Computed values

## PtPd$_{2}$Cu(110) surface in Cmcm, film thickness 10.8 Å
GGA-PBEsol results
surface energy: 2.20 J/m²

## V$_{2}$NbTa$_{2}$C$_{5}$ in R$\bar{3}$m, neutral Nb$_{V}$ center, supercell size: 40 atoms, reference: pure elements
r²SCAN results
formation energy: -0.15 eV

## Hf$_{2}$CuGe(001) surface in P2$_{1}$/m, film thickness 14.0 Å
GGA-PBEsol results
work function: 3.52 eV

## Sr$_{4}$Ir$_{2}$O$_{9}$ in P$\bar{3}$m1
MACE-MPA-0 (machine-learned potential) results
formation energy: -2.01 eV per atom

## Pd$_{3}$Ag$_{4}$(010) surface in Immm, film thickness 5.9 Å
HSE results
calculated band gap: 0.00 eV

## UCo in I2$_{1}$3
MACE-MPA-0 (machine-learned potential) results
formation energy: -0.25 eV per atom

## IrIn3 in Pnma, (110) surface, 5.5 Å film
vdW-DF-C09 results
remark: doubtful: it includes the strain energy of another functional's geometry
surface energy: 1.18 J/m²

## FePd$_{2}$O$_{6}$ in P$\bar{3}$1m
LDA+U results
largest spin moment on one atom: 1.999 μB

## Nb3Ni5Sb5 in C2, (100) surface, 4.6 Å film
HSE results
remark: doubtful: it includes the strain energy of another functional's geometry
surface energy: 1.57 J/m²

## PtCo$_{3}$Ni in Cm
DFT-LDA results
density of states within about 0.4 eV of the Fermi level: 1.246 states/eV per atom
spin polarisation near the Fermi level: -59.30 %
largest spin moment on one atom: 1.700 μB

## WMoGeSi$_{3}$ in P4/mmm, neutral Ge$_{Mo}$ center, supercell size: 48 atoms, reference: pure elements
r2SCAN+D3(BJ) results
formation energy: 6.00 eV

## Pt2Cu3 in Pm, neutral Cu vacancy (site 5 of 6), 30-atom cell, Cu-rich
r²SCAN results
formation energy: 1.32 eV

## TiBiSe2 in P-6m2, (11-20) surface, 3.5 Å film
SevenNet-l3i5 (machine-learned potential) results
surface energy: 0.52 J/m²

## Y2PtSi, (001) film, about 7 Å thick (on the ordered crystal's own axes), with Lu for the outermost Y
GGA-PBEsol results
mean distance to the nearest neighbour: 2.737 Å
height between the outermost atoms: 5.665 Å
distance from a replaced site to the nearest atom of the rest of the film: 2.709 Å

## Al$_{4}$Si(001) surface in I4/m, film thickness 14.1 Å
DFT-LDA results
work function: 4.38 eV

## LaRhPdSbAs(100) surface in P4/nmm, film thickness 8.9 Å
TASK results
density of states within about 0.2 eV of the Fermi level: 0.477 states/eV per atom